Computed values

At the r²SCAN+rVV10 level, a (01-2)-oriented surface of SmHgW2O8 in P-1 shows a surface energy γ of 0.66 J/m2.
At the r2SCAN meta-GGA level, a (001)-oriented surface of ordered Hf0.5Zr2.5N4 in Cm (remark: may be polar) shows a surface energy γ of 1.72 J/m2.
At the r2SCAN meta-GGA level, a (010)-oriented surface of YScTe2S2 in P1 shows a surface energy γ of 0.20 J/m2.
According to r2SCAN meta-GGA, a (10-12)-oriented surface of AcBeSi in P63/mmc has a surface energy γ of 1.05 J/m2.
At the r2SCAN meta-GGA level, a (121)-oriented surface of SnMoO4 in Pnna shows a surface energy γ of 0.27 J/m2.
At the r²SCAN+rVV10 level, a (001)-oriented surface of LiMoOBr2F3 in P-1 shows a surface energy γ of 0.11 J/m2.
At the DFT (PBEsol) level, a (10-17)-oriented surface of NiZnAl4 in R-3m (without spin polarization) shows a surface energy γ of 1.30 J/m2.
According to DFT (PBEsol), a (001)-oriented surface of HfTiNb3Tc in P4mm has a surface energy γ of 2.01 J/m2.